Calculated properties

When NaLiTe (space group P4/nmm) is calculated with MACE-MPA-0+D3(BJ) (machine-learned potential), the stiffness matrix element C44 is 9.35 GPa and the maximum phonon frequency at Γ (simulation cell) is 366.2 cm^-1.